DFT results

We ran HSE06-D3(BJ)//r2SCAN+rVV10 with a CCSD(T) cluster correction on the etch step (*O)SiF3 + HF(g) → *OH + SiF4(g) (HF breaking the last Si-O back bond; once the site has reacted with 1 HF) on fluorine-terminated (0001) surface of α-quartz SiO2 (9.7 F atoms per nm²) (lateral cell size: 1.44 nm²) (remark: r2SCAN+rVV10 missed its lab check on barriers) and found that its forward barrier from the adsorbed state is 1.35 eV, its barrier height relative to the separated reactants is 1.12 eV and its reverse activation energy relative to the adsorbed products is 1.62 eV.
We ran HSE06-D3(BJ)//r2SCAN+rVV10 on the reaction SiH4 → SiH3* + H* (opening one of the surface's Si-Si bonds) on Si(100)-(2×1), with one Cl on each dimer atom (1.18 nm² cell) (remark: r2SCAN+rVV10 missed its lab check on barriers) and found that its activation energy E_a referenced to the adsorbed state is 2.22 eV and its TS energy relative to separated reactants is 2.06 eV.